Computed values

We ran r²SCAN on a nearest-neighbor As_Si–C_i pair in c-silicon (spin-polarized, total moment 0 μB at charge state +1 and 1 μB at charge state 0, not the lowest-energy structure but a metastable one at charge state 0) (remark: such values missed their lab check) and found that its reorganisation energy λ for q = +1, starting at the q = 0 equilibrium geometry is 0.13 eV, its Huang–Rhys factor S for relaxation in charge state +1 from the geometry of charge state 0 is 5.6, its ħω_eff, charge state q = +1, along the +1/0 configuration coordinate is 23 meV, its reorganisation energy λ for q = 0, starting at the q = +1 equilibrium geometry is 0.05 eV, its Huang–Rhys factor S for relaxation in charge state 0 from the geometry of charge state +1 is 2.7 and its ħω_eff, charge state q = 0, along the +1/0 configuration coordinate is 19 meV.